{"formula": "θ-Al2O3", "sg": "C2/m", "case": "Ga on Al's site next to Si on Al's site, in its lowest form at each charge", "xc": "DFT-r2SCAN", "remark": "not checked against measurements", "lowest principal value of the force dipole tensor at defect charge q = -1, Fermi level at the top of the valence band (positive when it dilates the crystal) [eV]": -1.1, "median eigenvalue of Pij for q = -1 and EF = Ev (positive = lattice expansion) [eV]": 11.1, "maximum eigenvalue of the elastic dipole tensor Pij for q = -1 and EF = E_VBM (positive = expansive) [eV]": 14.1}
{"formula": "m-hafnium(IV) oxide", "case": "V(O)–Ti(Hf) center, lowest-energy configuration for each charge state", "xc": "DFT-r2SCAN", "remark": "the supercell may bias an open shell's anisotropy; not checked against measurements", "lowest principal value of the force dipole tensor at defect charge q = +1, Fermi level at the top of the valence band (positive when it dilates the crystal) [eV]": -10.1, "median eigenvalue of Pij for q = +1 and EF = Ev (positive = lattice expansion) [eV]": -3.9, "maximum eigenvalue of the elastic dipole tensor Pij for q = +1 and EF = E_VBM (positive = expansive) [eV]": -2.2}